Simulation summary

We ran hybrid DFT (HSE06) on B on Si's site in Si2N2O (space group Cmc21) (charge +1, spin 1, about C1 symmetry, nucleus: B with 1 O at 1.42 Å and 3 N at 1.53 to 1.65 Å, part of the defect, 1.63 Å from the atom with the most spin) (remark: in a test radical the isotropic part was over 25% off the all-electron value) and found that its isotropic ¹¹B hyperfine coupling a is -15.7 MHz and its axial ¹¹B hyperfine coupling b (A∥ = a + 2b) is 0.88 MHz.
When the elementary step Al(CH₃CH(CH₃)O)Cl₂* → CH₃CH(CH₃)O* + AlCl₂* on Al₃Ti(110) with Al termination is calculated with harmonic transition-state theory on r2SCAN+rVV10//rev-vdW-DF2 (remark: the same calculation in rev-vdW-DF2 missed its lab check on barriers), the log10 of the forward rate constant in s⁻¹ (200 °C) is 2.8, the log10 of the forward rate constant in s⁻¹ (300 °C) is 4.5, the log10 of the forward rate constant in s⁻¹ (400 °C) is 5.8, the log10 of the backward rate constant in s⁻¹ (300 °C, per site at unit coverages) is 8.7 and the log10 of the reaction probability per collision from the gas (300 °C) is 0.0.
We ran r2SCAN+rVV10 on Si-doped antipolar orthorhombic Pbca ZrO₂ with 6.25% of the cation sites occupied by Si (in-plane lattice fixed to the polar phase's (111) plane at -2% biaxial strain, most stable orientation of this phase, one Zr₃₀Si₂O₆₄ special quasirandom structure) (remark: not checked against measurements) and found that its shortest edge of the pseudocubic cell is 5.005 Å, its middle edge of the pseudocubic cell is 5.070 Å and its longest edge of the pseudocubic cell is 5.201 Å.
We ran transition-state theory on HSE06-D3(BJ)//r2SCAN+rVV10 on the reaction BuPO3H2 → O2P(OH)Bu* + H* (by O-H scission; BuPO3H2 = butylphosphonic acid) on hydroxylated monoclinic ZrO2(-111), with 4.5 bridging OH per nm² (1.33 nm² cell, gas at 10 Pa) (remark: r2SCAN+rVV10 missed its lab check on sticking probabilities; a lower path may exist; includes a rearrangement of the surface; the product can fall back, so it assumes a further step that takes 1 s; the product is barely a minimum) and found that its log10 of the net rate per site in s⁻¹, ignoring competing reactions (150 °C) is 0.2, its log10 of the net rate per site in s⁻¹, ignoring competing reactions (250 °C) is 0.2, its log10 of the net rate per site in s⁻¹, ignoring competing reactions (350 °C) is 0.2 and its log10 of the net rate per site in s⁻¹, ignoring competing reactions (450 °C) is 0.1.
When gaseous NCl2 (name: nitrogen dichloride) is calculated with binary-encounter-Bethe (BEB) theory on Hartree-Fock orbitals with an ωB97M-V threshold (remark: not checked against measurements), the total electron-impact ionization cross section at 100 eV is 7.36 Å², the total electron-impact ionization cross section at 200 eV is 5.86 Å², the total electron-impact ionization cross section at 500 eV is 3.44 Å² and the total electron-impact ionization cross section at 1000 eV is 2.08 Å².
When the aqueous half-reaction [MoOF4(HF)] + e⁻ ⇌ [MoF5(OH)]⁻ is calculated with r2SCAN-D4/SMD//B3LYP-D4 with no outer waters and a literature proton hydration energy (remark: the same calculation in ωB97M-V/SMD missed its lab check; the method's mean absolute error on like measurements is 0.26 V), the standard reduction potential vs SHE is 0.50 V.
When gaseous InCl2(OEt)⁺ (doublet, cation of: dichloro(ethoxo)indium) is calculated with ωB97X-D3(BJ) (remark: the ion is at best metastable), the Hirshfeld charge on the In atom is 0.82 e, the Hirshfeld charge on each Cl atom is -0.10 e, the Hirshfeld charge on the ethoxo ligand is 0.38 e, the Hirshfeld spin population on the In atom is 0.01, the Hirshfeld spin population on each Cl atom is 0.00 and the Hirshfeld spin population on the ethoxo ligand is 0.98.
We ran HSE06 on r2SCAN geometries on an In atom (bonded to 4 O and 1 H; to 4 O without the defect; 1.89 Å from the defect) at an O vacancy holding two H (charge 0; as two H on metals; the missing O was bonded to 1 In, 1 Ga and 1 Zn; nearest metals Zn at 2.6 Å, In at 2.6 Å, Ga at 2.7 Å, Zn at 2.9 Å and Zn at 3.2 Å) in low-density amorphous InGaZnO₄ (5.53 g/cm³) (remark: such values missed their lab check, which had only other elements; a learned potential made the glass) and found that its quadrupole coupling C_Q of ¹¹⁵In is -244 MHz.
We ran r2SCAN+rVV10 on V(NEtMe)4 adsorbed on bare Cu(111) (associative (non-dissociative) adsorption at 0.67 nm⁻²) and found that its deformation energy of the surface is 0.00 eV, its deformation energy of the adsorbate is 0.07 eV, its interaction energy of the deformed adsorbate and surface is -1.35 eV and its nonlocal dispersion term of the adsorption energy is -0.81 eV.
We ran HSE06 ΔSCF on HSE06+D3(BJ) geometries on an O atom (bonded to 2 H at 0.96 to 1.01 Å and 1 Al at 1.91 Å; 0.9 Å into the amorphous Al2O3 from the interface) in a stack of single-layer WSe₂ with an amorphous Al₂O₃ overlayer (remark: atoms' shifts narrowly missed their lab check; one small model of the interface) and found that its core-level O 1s binding-energy shift (relative to the mean line inside the amorphous Al2O3) is 2.18 eV.
When Ti-site C (C_Ti) in anatase (TiO₂) is calculated with DFT (r2SCAN) (remark: this charge state isn't settled), the distance from the C atom to its nearest neighbour, O (charge +4) is 1.27 Å, the displacement of the C atom from the lattice site (charge +4) is 1.19 Å, the distance from the C atom to its nearest neighbour, O (charge +3) is 1.27 Å, the displacement of the C atom from the lattice site (charge +3) is 1.15 Å, the distance from the C atom to its nearest neighbour, O (charge 0) is 1.27 Å and the displacement of the C atom from the lattice site (charge 0) is 1.16 Å.
When an O atom (bonded to 1 In, 1 Ga and 2 Zn; 2.99 Å from the defect) at an O vacancy holding one H (charge +1; as H on metal; the missing O was bonded to 1 In, 1 Ga and 2 Zn; nearest metals Ga at 1.9 Å, Zn at 2.0 Å, Zn at 2.4 Å, In at 2.8 Å and Zn at 3.6 Å) in amorphous In-Ga-Zn-O (In:Ga:Zn = 1:3:6) is calculated with DFT (r2SCAN) (remark: not checked against measurements; a learned potential made the glass; without the cell's charged background, about 0.2 eV higher per unit of positive charge; with the core hole its sign may differ), the initial-state O 1s binding-energy shift (relative to its element's mean in the defect-free film) is 0.63 eV and the initial-state O 1s binding-energy shift (relative to the same atom without the defect) is 0.11 eV.